{"formula": "SiClF₂* → SiF₂* + Cl* on the Si-terminated CoSi₂(111) surface", "xc": "r²SCAN+rVV10//rev-vdW-DF2", "remark": "the same calculation in rev-vdW-DF2 missed its lab check", "activation barrier from the adsorbed reactant [eV]": 0.37}